Computed values

| Crystal | Space group | Case | Method | Remark | Result |
|---|---|---|---|---|---|
| amorphous SiO2 bearing F, in a rearranged configuration | - | one impact of a neutral 25 eV Kr atom, normal incidence, aim point 0.1 Å from the highest-lying Si, line–atom distances 0.89 Å (F, 0.8 Å above top) and 0.10 Å (Si, 0.4 Å below top), 0 K slab | r2SCAN molecular dynamics | the total energy wasn't well conserved; one trajectory, not a mean; a learned potential made the glass | end-of-run kinetic energy of the non-escaping atoms at t = 468 fs 5.06 eV; potential-energy increase ΔEp in the final frame, at 468 fs 9.36 eV; dissipated energy E_diss from damping that mimics the surrounding solid (end of run, 468 fs) 10.86 eV |
| N_O defect near the interface between amorphous Al2O3 and the amorphous In3GaZn2O8 beneath it | - | a-In3GaZn2O8 side, 2.4 Å from interface 1, local coordination 2 Ga + 1 Zn | DFT-HSE06 | one site in one model | net spin polarization N↑ − N↓ in charge state +2 1 μB; shortest bond distance from the N atom, to a neighbouring O, charge state +2 1.329 Å; IAO-based partial atomic charge on N at total charge +2 -0.23 e; largest atomic Hirshfeld spin population, on N, charge state +2 0.63 μB |
| SiH3Cl* dissociation into SiH2Cl* and H* on the Si-terminated (112) surface of tetragonal WSi2 with 8.0 preadsorbed Cl atoms per nm² | - | slab area 1.24 × 10⁻¹⁴ cm² per cell | harmonic transition-state theory on optB88-vdW//rev-vdW-DF2 | the same calculation in rev-vdW-DF2 missed its lab check on clean surfaces' barriers; the layer has a lower arrangement that the search missed; the surface itself rearranges; the layer rearranges into a higher form than its reference, and a lower one may exist; may include a further rebuilding of the surface | log10 of the reactive sticking probability at 300 °C, assuming no blocking by the layer -13.0 |
| diamond cubic Si | - | S_Si-Pt_Si, total magnetic moment 1 μB for q = +1 and 2 μB for q = 0 | r2SCAN + one-dimensional multiphonon theory with HSE06 coupling | the spin is unsure; from an extrapolated curve; other routes probably dominate; such values missed their lab check badly, and real capture can be far faster | electron capture cross-section σn at room temperature via direct multiphonon emission, defect charge q = +1 before capture 3.2e-15 cm² |
| extra O atom at an interstitial site near the amorphous HfO2/amorphous InGaZn4O7 interface | - | d = 1.6 Å from interface 2 into the a-HfO2, bonded to 1 O (charge +2), bonded to 1 Hf, 1 In and 2 Zn (charge -2) | DFT-HSE06 | one site in one model; its depth differs with its charge; this method missed its lab check | A_iso(17O) of the atom with the highest spin population, q = +1 -48.2 MHz |
| CuAu-I ordered InGaAs2 | P-4m2 | Zn on Ga's site next to interstitial H, In and Ga in alternate (001) planes (the real alloy is mostly random), charge 0, Cs symmetry, local vibrational mode: the 2nd highest of 3, a bend or wag of H across its bond to As | DFT-r2SCAN | - | mode kinetic energy fraction on the defect H 0.96; normalized kinetic energy distribution (KED) weight in the mode for a neighboring As atom 1.52 Å away from the defect's H 0.02; vibration angle of the defect's H atom with respect to the c-axis 39 ° |
| a (111) superlattice of rock-salt MgO and ZnO | - | 2 and 1 cation planes in turn, stress-free, space group P-3m1 | HSE06 on r2SCAN+rVV10 geometries | not checked against measurements | calculated E_gap 5.05 eV |
| monolayer MoS2 capped with amorphous SiO2 | - | Si atom (bonded to 3 O at 1.63 to 1.65 Å and 1 Si at 2.43 Å; 1.4 Å from the defect's centre; 7.1 Å into the amorphous SiO2 from the interface) at an O vacancy (charge 0; 7.6 Å into the amorphous SiO2 from the interface) in a stack | r2SCAN ΔSCF on HSE06+D3(BJ) geometries | atoms' shifts narrowly missed their lab check; one small model of the interface; the frozen core made Si's shifts 12% too large in test molecules | EB − ⟨EB⟩ for Si 2p (average taken inside the amorphous SiO2 without the defect) -0.71 eV |
| [Ga(H2PO4)3(H2O)3](aq) | - | octahedral, singlet, ligand bound by 3 phosphoryl O, protonated at phosphoryl O ×6; ligand, in any protonation state: phosphate | ωB97M-V/SMD//B3LYP-D4 with 12 explicit outer waters | - | Σq_IAO(outer H2O) 0.44 e |
| a single Ir adatom on Al(111) under 3% of biaxial compression | - | - | transition-state theory on r2SCAN+rVV10 | not checked against measurements; the prefactor is assumed, and may be tenfold off | hopping rate per path in the easiest direction at 25 °C 3e+08 s⁻¹; hopping rate per path in the easiest direction at 100 °C 2.8e+09 s⁻¹; hopping rate per path in the easiest direction at 250 °C 3.8e+10 s⁻¹; hopping rate per path in the easiest direction at 400 °C 1.7e+11 s⁻¹ |
| the gas-phase ion-pair formation e⁻ + Co(EtCp)F → Co(EtCp)⁺ + F⁻ + e⁻ | - | - | PBE0-D3(BJ)//ωB97X-D3(BJ) | not checked against measurements | 0 K thermochemical threshold energy 8.53 eV |
| isolated slab with 6 metal-atom layers built from bulk P21/c ZrO2 in the (-111) orientation | - | adsorbate-free, 2 La substituted for Zr and 1 O removed per 44 Å² cell, La one cation layer below the outermost | r2SCAN on r2SCAN+rVV10 geometries | not checked against measurements; includes a move of the O vacancy to the surface | La doping energy ΔE with uptake of La2O3 (hexagonal) and release of ZrO2 (monoclinic) 0.589 eV per La; Δ(E_vac,near − E_vac,far) on doping (faces near to and far from the dopants) -0.02 eV |
| NiCl2 adsorbate on delta-Ni2Si(100) indexed with b < a < c, Ni termination, precovered with CH3 at 7.6 nm⁻² | - | slab area 1.05 × 10⁻¹⁴ cm² per cell | rev-vdW-DF2 | the search may have missed a lower arrangement of the layer | shortest Ni–Si bond length between adsorbate and surface 2.20 Å; shortest Ni-Ni bond length at the adsorbate/surface interface 2.43 Å; shortest Cl–Ni bond length between adsorbate and surface 2.23 Å; d_max(Ni-Cl) within the adsorbate 2.25 Å |
| bare Ti(0001) | - | N atom (in C6H12NSi2; bonded to 2 Si, and to 3 Ti of the surface) of reacted SiMe3(NHSiMe3) (split into C6H12NSi2 (on Ti) and 7 × H (on Ti)), coverage 0.84 per nm² | r2SCAN ΔSCF on r2SCAN+rVV10 geometries | not checked against measurements; other products may be lower | core-level N 1s binding-energy shift (relative to N bonded to H and 2 Si in gaseous SiMe3(NHSiMe3), after adding the adsorbate-free surface's work function) -1.25 eV; initial-state part of the N 1s shift (relative to N bonded to H and 2 Si in gaseous SiMe3(NHSiMe3), after adding the adsorbate-free surface's work function) 1.86 eV; final-state (screening) part of the N 1s shift (relative to N bonded to H and 2 Si in gaseous SiMe3(NHSiMe3), after adding the adsorbate-free surface's work function) -3.11 eV |
| reaction Al(EtCp)I2* → Al(EtCp)I* + I* on Al/Ir-terminated IrAl(110) | - | - | RPBE//rev-vdW-DF2 | an adsorbate's ring lies on the surface, and has nearly left its metal; DFT didn't follow the whole path | forward activation barrier from the adsorbed reactant 0.03 eV |
| amorphous In-Ga-Zn oxide (In:Ga:Zn = 2:3:1) | - | O atom (neighbours Ga at 1.85 Å (which has 4 O), In at 2.09 Å (5 O), In at 2.14 Å (4 O); 2.57 Å from the defect) at an O vacancy (charge +2; the missing O was bonded to 3 In; nearest metals In at 2.2 Å, In at 2.4 Å, In at 2.7 Å, Ga at 2.8 Å and Zn at 3.3 Å) | HSE06 on r2SCAN geometries | such values missed their lab check; a learned potential made the glass | ¹⁷O quadrupolar coupling constant C_Q 6.51 MHz; ηQ 0.41 |